{"compound": "B at the Σ5 (310)[001] symmetric tilt grain boundary in fcc Cu", "system": "interstitial, 1.24 solute atoms per nm²", "method": "r2SCAN + Landauer transport", "remark": "this method missed its lab check on pure metals' clean boundaries; may not be converged", "specific resistance added to the clean boundary's [fΩ m²]": 0.020, "specific resistance [fΩ m²]": 0.172, "mean electron reflection probability [%]": 16.5, "Landauer conductance per area [×10¹⁵ S/m²]": 0.9563}